Computed values

1. wurtzite Al$_{0.67}$Sc$_{0.33}$N(0001) capacitor with Zr-terminated ZrB$_{2}$(0001) electrodes under short-circuit boundary conditions, 8 cation planes thick, ordered alloy with zigzag chains of the rarer cation, AlB2-type ZrB2 strained to fit the film, abrupt single-domain model, planes counted from the interface that the polarization points away from: r2SCAN+rVV10 (remark: not checked against measurements) mean cation Bader charge in cation plane 1 2.15 e, mean cation Bader charge in cation plane 2 2.22 e, mean cation Bader charge in cation plane 3 2.23 e, mean cation Bader charge in cation plane 4 2.23 e, mean cation Bader charge in cation plane 5 2.23 e, mean cation Bader charge in cation plane 6 2.23 e
2. polar Pca2_1 Hf$_{0.5}$Zr$_{0.5}$O$_{2}$(001) slab between two RuAl(110) electrodes held at the same potential, 8 cation planes thick, ordered alloy, CsCl-type RuAl strained to fit the film, abrupt single-domain model, polarization counted from cubic fluorite, polarized from bottom to top, with one O moved from the film's outermost layer into the electrode at the top interface, one per 79 Å², neutral cell, planes counted from the interface that the polarization points away from: r2SCAN+rVV10 (remark: not checked against measurements) mean cation Bader charge in cation plane 1 2.49 e, mean cation Bader charge in cation plane 2 2.67 e, mean cation Bader charge in cation plane 3 2.67 e, mean cation Bader charge in cation plane 4 2.67 e, mean cation Bader charge in cation plane 5 2.67 e, mean cation Bader charge in cation plane 6 2.67 e
3. short-circuited Ru(0001)/Hf$_{0.5}$Zr$_{0.5}$O$_{2}$(111)/Ru(0001) capacitor with a polar Pca2_1 film, 6 cation planes thick, ordered alloy, hcp Ru strained to fit the film, abrupt single-domain model, polarization counted from cubic fluorite, with 1/4 O removed for each outermost cation at its top interface, polarized away from the top interface, planes counted from the interface that the polarization points away from: r2SCAN+rVV10 (remark: not checked against measurements) mean cation Bader charge in cation plane 1 2.50 e, mean cation Bader charge in cation plane 2 2.67 e, mean cation Bader charge in cation plane 3 2.67 e, mean cation Bader charge in cation plane 4 2.67 e, mean cation Bader charge in cation plane 5 2.67 e, mean cation Bader charge in cation plane 6 2.51 e
4. short-circuited Mo(110)/Hf$_{0.5}$Zr$_{0.5}$O$_{2}$(001)/Mo(110) capacitor with a polar Pca2_1 film, 8 cation planes thick, ordered alloy, bcc Mo strained to fit the film, abrupt single-domain model, polarization counted from cubic fluorite, with 1/2 O added for each outermost cation at its top interface, polarized away from the top interface, planes counted from the interface that the polarization points away from: r2SCAN+rVV10 (remark: not checked against measurements) mean cation Bader charge in cation plane 1 2.59 e, mean cation Bader charge in cation plane 2 2.67 e, mean cation Bader charge in cation plane 3 2.67 e, mean cation Bader charge in cation plane 4 2.67 e, mean cation Bader charge in cation plane 5 2.67 e, mean cation Bader charge in cation plane 6 2.67 e